m-HfO₂, S(O)-W(Hf), charge +1, spin 1/2, on the O site with 4 Hf at a mean 2.20 Å, about C1 symmetry, nucleus: O with 1 W at 1.86 Å and 2 Hf at 2.12 to 2.21 Å, 1.86 Å from the atom with the most spin by HSE06 => principal ¹⁷O hyperfine value (smallest in size) 7.37 MHz, principal ¹⁷O hyperfine value (middle in size) -12.2 MHz, principal ¹⁷O hyperfine value (largest in size) 12.5 MHz, core-polarization part of the isotropic ¹⁷O hyperfine coupling 2.16 MHz